Computed values

compound, space group, system, functional, remark, result
MgCuO2, Cmme, +1.5% uniaxial strain along [010], r²SCAN, doubtful: two programs disagree under PBEsol, minimum first-shell coordination distance d_min of Cu 1.947 Å
CuCl3, C2/m, -, r²SCAN+D3(BJ), -, minimum first-shell coordination distance d_min of Cu 2.326 Å; maximum first-shell Cu–neighbour separation r_max 2.332 Å
Pt2Cu2AsPS4, Cm, -, r²SCAN, -, minimum first-shell coordination distance d_min of Cu 2.230 Å; maximum first-shell Cu–neighbour separation r_max 2.295 Å
Cu3Sn4, C2/m, -, r²SCAN, -, minimum first-shell coordination distance d_min of Cu 2.647 Å; maximum first-shell Cu–neighbour separation r_max 2.829 Å
Cu2ZnGeS3Te, Cm, -, HSE06, -, minimum first-shell coordination distance d_min of Cu 2.320 Å; maximum first-shell Cu–neighbour separation r_max 2.572 Å